Computed values

rev-vdW-DF2 gives an isolated sheet of ordered Sn0.5Ge0.5Se (both in-plane lattice constants changed by +1.5%) a computed smallest valence-to-conduction band gap at the same k-point of 1.259 eV.